Benchmark for Mg2LaNi9 (R-3m)

Lattice constant a
- experiment: 4.923 Å (PuNi3 type)
- experiment: 4.924 Å (single crystal XRD)
- experiment: 4.886 Å (PuNi3 type)
- calculated, DFT (PBE): 4.895 Å
- calculated, DFT (r2SCAN): 4.867 Å
- calculated, DFT (PBEsol): 4.832 Å

Density
- experiment: 7.11 g/cm³
- calculated, DFT (PBEsol): 7.52 g/cm³
- calculated, DFT (r2SCAN): 7.39 g/cm³

Lattice constant c
- experiment: 23.836 Å (PuNi3 type)
- experiment: 23.866 Å (PuNi3 type)
- experiment: 23.875 Å (PuNi3 type)
- calculated, DFT (PBEsol): 23.45 Å
- calculated, DFT (PBE): 23.68 Å
- calculated, DFT (r2SCAN): 23.52 Å